monoclinic ZrO2 in P21/c, Ag on Zr's site, charge +2, spin 1/2, about C1 symmetry, nucleus: O with 1 Ag at 2.06 Å and 3 Zr at 2.19 to 2.38 Å, 2.72 Å from the atom with the most spin; r2SCAN on HSE06 geometries (remark: a lower, rearranged state exists; in a test radical the isotropic part was over 25% off the all-electron value); ¹⁷O isotropic hyperfine coupling constant -5.08 MHz; ¹⁷O dipolar hyperfine coupling T (A∥ = a_iso + 2T) -5.20 MHz
alpha-Al2O3 in R-3c, Hf on Al's site next to a vacancy of Al, charge +2, spin 2, about C1 symmetry, nucleus: O with 3 Al at 1.90 to 2.05 Å, 2.84 Å from the atom with the most spin; PBEsol on HSE06 geometries (remark: the ground state is unsure); ¹⁷O isotropic hyperfine coupling constant -7.05 MHz; ¹⁷O dipolar hyperfine coupling T (A∥ = a_iso + 2T) -22.0 MHz; ¹⁷O quadrupolar coupling constant CQ -8.17 MHz; Voronoi atomic spin population ρ 0.610 electrons
HfO2 in Pca2_1, #29, lanthanum atom occupying a hafnium lattice site, charge +1, spin 1, about C1 symmetry, nucleus: O with 1 O at 2.08 Å and 4 Hf at 2.20 to 2.30 Å, 6.36 Å from the atom with the most spin; r2SCAN on HSE06 geometries (remark: a lower, rearranged state exists; the defect's images may have set the spin's place; the electron may be partly the host's own; in a test radical the isotropic part was over 25% off the all-electron value); ¹⁷O isotropic hyperfine coupling constant -40.8 MHz; ¹⁷O dipolar hyperfine coupling T (A∥ = a_iso + 2T) -30.1 MHz